reduced-density amorphous InGaZnO₄ (ρ = 5.53 g cm⁻³), O atom (bonded to 2 In and 1 Zn; 2.88 Å from the defect) at interstitial H (charge +1; as a hydroxyl; nearest metals Zn at 2.5 Å, Zn at 2.5 Å, In at 2.8 Å, Zn at 3.4 Å and In at 3.5 Å) / DFT (r2SCAN) (remark: such values missed their lab check; a learned potential made the glass) / ¹⁷O QCC (C_Q): 4.96 MHz / EFG tensor asymmetry: 0.41
a-In–Ga–Zn–O with cation ratio In:Ga:Zn = 2:2:1, O atom (bonded to 1 In, 2 Ga and 1 Zn; 3.40 Å from the defect) at interstitial H (charge -1; as a hydroxyl; nearest metals Ga at 2.4 Å, Zn at 2.4 Å, Ga at 2.6 Å, In at 2.8 Å and Zn at 2.9 Å) / HSE06 on r²SCAN geometries (remark: such values missed their lab check; a learned potential made the glass; it may ionize in a larger cell; metals trap two of the electrons, and in HSE06 such forms are almost never as stable as charge +1) / ¹⁷O QCC (C_Q): -3.32 MHz